Calculated properties

Ba1 O3(010) surface (space group #41) (terminated by O over BaO, from the bulk band edges) was studied in hybrid DFT (HSE06), where its E<sub>vac</sub> − E<sub>CBM</sub> equals 1.2 eV.
The (10-10) surface of BaZnO2 (space group P3121) (ending in O over Ba, from the bulk band edges) was studied in hybrid DFT (HSE06), where its E<sub>vac</sub> − E<sub>CBM</sub> equals 1.3 eV.